Simulation summary

indium(II) sulfide (#194), 2D form, 4 layers by HSE06@PBE => CBM depth below vacuum 4.6 eV
ordered WS0.5Se1.5 (#10), 2D form, 1 layer by SevenNet-l3i5+D3(BJ) (machine-learned potential) => cleavage energy Ecl 0.6 J/m^2
Al4Ti (#71) by PET-OMat-S (machine-learned potential) => volume 16 A^3/atom
ZnPbO2 (#99), 2D form, 2 layers by r2SCAN+rVV10 => mean nearest-neighbor separation 2.079 Å, thickness between the outermost atoms 6.009 Å, mean spacing of neighbouring layers 4.385 Å
dititanium trioxide (#167) by PBEsol+D3(BJ) (remark: doubtful) => density of states within about 0.2 eV of the Fermi energy 0.393 states/eV per atom
BiZnK (#129) by MACE-MPA-0 (machine-learned potential) => ΔHf -0.3 eV/atom
MoW2Si6(001) (#21), 13.1 Å film by LDA => surface formation energy 2.3 J/m^2
In (I4/mmm), Cd substituting for In, 1 in 27 by LDA => cell parameter a 3.350 Å, c lattice constant 4.355 Å, average nearest-neighbor distance at the 12-coordinate dopant site 3.235 Å, volume change per atom -0.568 %
Na8Ti3SnO12 (C2) by PBEsol (remark: doubtful) => hole effective mass (harmonic mean over directions) 1.456 m_e
magnesium metasilicate (#12) by MACE-MPA-0 (machine-learned potential) => θD from the mean sound velocity 757.0 K [observed: MgSiO3 (enstatite, Pbca): Debye temperature = 731 K (from elastic constants, from room-temperature mean sound velocity)]
SnO (Pmn21), sheet, 1 layer by HSE06@PBE => CBM depth below vacuum 2.7 eV [observed: SnO (P4/nmm): electron affinity = 3.8 eV (printed film about 4 nm thick, UPS)]
Sn3Cu2Au (#8), Pb replacing Sn (site 6 of 6), 16.7% Pb by PBE => density of states within about 0.4 eV of the Fermi energy 0.377 states/eV per atom